r²SCAN run on orthorhombic CrGe2 in Pnma (remark: metallic, and in good metals electrons carry most of the heat) finished: ratio of bulk modulus to shear modulus = 1.01, longitudinal sound velocity v_L = 5.08 km/s, transverse sound velocity = 3.32 km/s, average sound velocity = 3.64 km/s, T_Debye = 434 K, minimum lattice thermal conductivity = 1.0 W/m-K
r2SCAN+rVV10 run on monoclinic C10H14Cu2I2N4Se2 in P21/c finished: electric field gradient V_zz at I = 26.6 ×10²¹ V/m², EFG asymmetry parameter η at the I site = 0.86, unsigned quadrupole coupling constant (QCC) of I = 443 MHz, highest nuclear quadrupole resonance frequency of iodine = 120 MHz
r2SCAN+U run on α-KMo2O13P3 finished: occupation n_2p per O atom = 4.9, O 2p-band center vs. VBM (occupied states) = -3.93 eV
r²SCAN run on trigonal Cu2YP2 in P-3m1 (remark: metallic, and in good metals electrons carry most of the heat) finished: carrier thermal conductivity at 300 K according to the Wiedemann–Franz law = 50 W/m-K, ratio of bulk modulus to shear modulus = 2.36, longitudinal sound velocity v_L = 5.62 km/s, transverse sound velocity = 2.92 km/s, average sound velocity = 3.27 km/s, T_Debye = 380 K, minimum lattice thermal conductivity = 0.97 W/m-K
r2SCAN+rVV10 run on monoclinic MnCuTlTe2Se in P21/m finished: Cu magnetic moment = -0.05 μB, Mn magnetic moment = 3.74 μB, Se magnetic moment = -0.13 μB
r²SCAN run on orthorhombic Ag4La3Si4 in Immm finished: imaginary part of the dielectric constant due to interband transitions at 3 eV = 11, imaginary part of the dielectric constant due to interband transitions at 5 eV = 8.2
r²SCAN run on orthorhombic AlGaMg in Pnma finished: calculated E_g = 0.00 eV
r2SCAN+U run on triclinic Co3TeO8 in P1 finished: occupation n_3d per Co atom = 7.1, Co 3d-band center vs. VBM (occupied states) = -3.09 eV, occupation n_5s per Te atom = 0.7, Te 5s-band center vs. VBM (occupied states) = -10.65 eV, occupation n_5p per Te atom = 1.2, Te 5p-band center vs. VBM (occupied states) = -6.66 eV
HSE06 run on monoclinic Pd3MnTe8 in C2/m finished: calculated E_g = 0.00 eV
r²SCAN run on K3Ca2TcO6 in C2/m finished: separation of the two highest valence bands in the VBM spin channel = 0.04 eV
r2SCAN+U run on Am2TiO4 in I4/mmm finished: Re ε_r at 633 nm wavelength = 0.41, dielectric loss factor ε″ at 633 nm wavelength = 2.8
r²SCAN run on Li2NpMo2O10 in P-1 finished: calculated E_g = 1.44 eV